Computed values

formula & case & method & remark & activation barrier for ferroelectric switching [meV per formula unit] \\
\hline
wurtzite ZnO with Be on 16.7% of the cation sites & stress-free, one quasi-random Zn40Be8O48 cell, lowest unconstrained path found for polarization reversal in 48 formula units & DFT (LDA) & not checked against measurements & 58.2 \\